Computed values

When Hf-site Ba adjacent to O-site C in monoclinic hafnia [P2_1/c] (charge +1, spin 1/2, on the O site with 3 Hf at a mean 2.08 Å, about C1 symmetry, nucleus: Ba with 8 O at 2.37 to 3.33 Å, part of the defect, 3.08 Å from the atom with the most spin) is calculated with r2SCAN on HSE06 geometries (remark: this charge is never the stable one; the isotropic part lacks core polarization), the isotropic ¹³⁷Ba hyperfine coupling a is 10.5 MHz and the anisotropic ¹³⁷Ba hyperfine parameter b (A∥ = a + 2b) is 6.20 MHz.